Calculated properties

Compound  Symmetry  Case  Theory  Remark  Log10 of the permeability in atoms/(m s) (100 °C)  Log10 of the permeability in atoms/(m s) (400 °C)  Log10 of the permeability in atoms/(m s) (800 °C)
Ru2Al3  I4/mmm  diffusion of interstitial Cl, in the fastest direction, within the (001) plane, under 1 bar each of HCl and H2, as if the solution stayed dilute and no compound formed  r2SCAN+rVV10 + harmonic transition-state theory on rescaled r2SCAN geometries and vibrations  not checked against measurements; reaching this path from the most stable site may cost more  -75.5  -34.4  -15.3